DFT results

V2Fe3Al (P4/mmm) | r²SCAN | shortest V–Fe distance 2.42 Å | shortest Fe–Al distance 2.52 Å
CaFe2Sb2(PO4)6 (R-3) | r2SCAN+U | average net Bader charge per Ca atom 1.71 e | average net Bader charge per Fe atom 2.09 e | average net Bader charge per Sb atom 3.27 e | average net Bader charge per P atom 3.90 e | average net Bader charge per O atom -1.49 e